With r²SCAN, we obtain for the recoil ejection of GeF from the surface of fluorine-modified germanium (100) (starting surface: clean, p(2×2) asymmetric dimers, amount added: 4.7 atoms/nm²) (GeF with 3 Ge-Ge bonds to the surface given a translational kick straight out along the normal, its Ge starting 1.64 Å under the highest atom, in a 1.28 nm² cell at 0 K) (remark: Bader's method divides the host's own bonds unreliably) a net Bader charge of the kicked germanium atom prior to recoil of 0.65 e and a mean Bader charge ⟨q_Ge⟩ of its bonding partners before the recoil of 0.20 e.